When aqueous [NbO(C2O4)(OH)2(H2O)]⁻ (distorted octahedral, singlet, ligand bound by 2 carboxyl O; ligand, in any protonation state: oxalate) is calculated with ωB97M-V/SMD//B3LYP-D4 with no outer waters, the lowest Wiberg bond order from Nb to the ligand's carboxyl O is 0.42, the highest Wiberg bond order from Nb to the ligand's carboxyl O is 0.43, the Wiberg bond order from Nb to oxo is 1.84, the lowest Wiberg bond order from Nb to hydroxide is 0.83, the highest Wiberg bond order from Nb to hydroxide is 0.84 and the Wiberg bond order from Nb to water is 0.16.